r2SCAN meta-GGA run on ThFeAsN in No. 129 finished: maximum local magnetic moment = 2.89 Bohr magnetons, net magnetization = 0.00 T, energy by which FM order is favored over the best competing order = -326 meV per magnetic atom